Computed values

- clean Ir(111) surface, band of the wag of CH2 bonded to C and Ir (mixed with the rock of CH3 bonded to C; one mode per cell) at the reacting site after the step ZnEt2 → ZnEt* + Et*, supercell cross-section 1.0 nm²: r2SCAN+rVV10 (remark: not checked against measurements; noisy force constants; the product may have lower forms) out-of-plane IR intensity per cell 7.9 km/mol
- ZnS in #216, substitutional Cl on the S site at the Zn-core 30° Shockley partial, Burgers vector 1/6⟨112⟩, line along ⟨110⟩, glide plane (111), core structure: glide set, unreconstructed, one defect per 15.2 Å of line: r2SCAN (remark: this method missed its lab check in Si; only the best place tried, as it's hardly bound or is repelled; includes the potential of a charged line, which depends on the cell) defect–dislocation binding energy for q = +1, positive for attraction -0.27 eV
- Al(Me-amd)I2* → Al(Me-amd)I* + I* on the Al/Ir-terminated IrAl(110) surface, Me-amd: N,N'-dimethylacetamidinate: optB88-vdW//rev-vdW-DF2 (remark: this method puts whole depositions too far uphill; an adsorbate has partly split) reaction energy at infinite separation of the adsorbed species -0.54 eV
- amorphous In-Zn oxide (In:Zn = 1:1), O atom (bonded to 2 In and 1 Zn; 2.14 Å from the defect) at interstitial H (charge -1; as a hydroxyl; nearest metals Zn at 2.3 Å, Zn at 2.5 Å, In at 2.8 Å, Zn at 3.3 Å and In at 3.3 Å): HSE06 on r2SCAN geometries (remark: such values missed their lab check; a learned potential made the glass; it may ionize in a larger cell; metals trap two of the electrons, and in HSE06 such forms are almost never as stable as charge +1) ¹⁷O QCC (C_Q) 5.90 MHz
- silicon vacancy on the silicon-terminated (101) face of MoSi2 (C11b), unreconstructed, termination with the lowest surface energy: PBEsol (remark: the same calculation in r2SCAN missed its lab check on pure metals' adatoms; this ideal face wouldn't be stable in equilibrium; may not be converged with the cell's size) total activation energy of diffusion (E_form + E_mig) in the [010] direction, stoichiometric crystal at 300 °C 2.77 eV, sum of formation and migration energies for diffusion across [010], stoichiometric composition at 300 °C 3.17 eV
- AlN, O–Ti complex (ON–TiAl), lowest-energy structure taken separately for each charge: HSE06 (remark: not checked against measurements) formation enthalpy change ΔHf of the defect (q = +1, EF = E_VBM) at -1.5% hydrostatic volumetric strain 70 meV, formation enthalpy change ΔHf of the defect (q = +1, EF = E_VBM) at +1.5% hydrostatic volumetric strain -68 meV, formation enthalpy change of the defect in charge state +1 with -2% equibiaxial strain in the (001) plane, Fermi energy at the valence-band edge 94 meV, formation enthalpy change of the defect in charge state +1 with +2% equibiaxial strain in the (001) plane, Fermi energy at the valence-band edge -101 meV, formation enthalpy change of the defect in charge state +1 with uniaxial loading along [100] to -1% strain, preferred orientation, Fermi energy at the valence-band edge 3 meV, formation enthalpy change of the defect in charge state +1 with uniaxial loading along [100] to +1% strain, preferred orientation, Fermi energy at the valence-band edge -21 meV
- P63mc phase of GaN incorporating 1.2×10²¹ Sb atoms per cm³ in place of 2.78% of its N atoms, regularly spaced neutral dopants, constrained to the pristine r2SCAN cell, no SO coupling: HSE06 on r2SCAN geometries (remark: not checked against measurements) ΔE on doping of the lowest split VBM level -0.158 eV, VBM spectral weight (lowest split component) 78 %, shift caused by doping in the second lowest of the levels split from the top of the valence band 1.279 eV, share of the valence-band-edge spectral weight in the second-lowest split level 15 %
- additional O atom in a-Ti42C17N41, averaged over supercells, no ZPE correction: r2SCAN (remark: not checked against measurements; a most stable site has a host atom moved to another place, and a lower one may have been missed; a cell of the glass isn't fully settled; a learned potential made the glass) solution energy per atom at the most stable site relative to triplet O2 gas -4.14 eV